{"formula": "Cr3MnIn2", "sg": "P4mm, tetragonal", "xc": "GGA-PBEsol", "remark": "doubtful", "elastic stiffness constant C13 [GPa]": 75.54, "elastic stiffness constant C33 [GPa]": 145.2, "elastic stiffness constant C44 [GPa]": 87.97, "maximum atom-resolved spin moment [Bohr magnetons]": 2.380, "polycrystalline Poisson's ratio ν (Hill average)": 0.220, "vL (polycrystal) [km s⁻¹]": 4.845}
{"formula": "IrTaO4", "sg": "I41md, tetragonal", "xc": "GGA-PBEsol", "elastic stiffness constant C13 [GPa]": 210.2, "elastic stiffness constant C33 [GPa]": 368.3, "elastic stiffness constant C44 [GPa]": 84.80, "polycrystalline Poisson's ratio ν (Hill average)": 0.351, "vL (polycrystal) [km s⁻¹]": 5.983, "S-wave velocity of the polycrystalline material [km s⁻¹]": 2.868}
{"formula": "Ti3Mo2Co", "sg": "P4/mmm, tetragonal", "xc": "GGA-PBEsol", "elastic stiffness constant C13 [GPa]": 129.6, "elastic stiffness constant C33 [GPa]": 290.7, "elastic stiffness constant C44 [GPa]": 35.61, "maximum atom-resolved spin moment [Bohr magnetons]": 0.411, "polycrystalline Poisson's ratio ν (Hill average)": 0.402, "vL (polycrystal) [km s⁻¹]": 5.596}
{"formula": "BeMgSe2", "sg": "I-42d, tetragonal", "xc": "GGA-PBEsol", "elastic stiffness constant C13 [GPa]": 50.57, "elastic stiffness constant C33 [GPa]": 71.26, "elastic stiffness constant C44 [GPa]": 38.60, "polycrystalline Poisson's ratio ν (Hill average)": 0.308, "vL (polycrystal) [km s⁻¹]": 5.074, "S-wave velocity of the polycrystalline material [km s⁻¹]": 2.671}